Calculated properties

crystal; space group; theory; σ_abs/V for a small spherical nanoparticle in water at λ = 400–700 nm [μm²/μm³]; σ_abs/V for a small spherical nanoparticle in water at λ = 700–1350 nm [μm²/μm³]
CaRu₂Si₂Y; P4mm; r2SCAN; 18; 5.8
Hf₄In₃Mo; P4/mmm; r2SCAN; 11; 4.1
S₄Zr₃; Cmmm; r2SCAN; 40; 5.3
NiPS; P2₁3; r2SCAN; 9.9; 7.3